DFT results

NiMn (R-3m), (10-10) surface, 7.7 Å film by r2SCAN (remark: doubtful) => density of states within about 0.2 eV of the Fermi level 1.687 states/eV per atom
trigonal SnPb3C2Ge2 (P3m1) by r2SCAN => density of states within about 0.2 eV of the Fermi level 0.216 states/eV per atom
trigonal B2S2Te (P-3m1), 2D sheet, 3-layer slab by PBE+D3(BJ) (remark: doubtful: differences from other cells or methods may come from unequal k-meshes, smearings or other settings) => density of states within about 0.2 eV of the Fermi level 0.291 states/eV per atom
Ni2B (I4/mcm) by PBEsol => density of states within about 0.2 eV of the Fermi level 0.604 states/eV per atom
hexagonal NbCo6Ge6(10-11) (P6/mmm), 3.7 Å slab by PBE => density of states within about 0.2 eV of the Fermi level 0.900 states/eV per atom
orthorhombic HfTiCSi(010) (Pmc2_1), 14.4 Å slab by PBE => density of states within about 0.2 eV of the Fermi level 0.439 states/eV per atom
Li3As (Pm-3m) by RPBE => density of states within about 0.2 eV of the Fermi level 0.459 states/eV per atom
RuNiSi2 (P4/mmm), (110) surface, 4.1 Å film by r2SCAN => density of states within about 0.2 eV of the Fermi level 0.408 states/eV per atom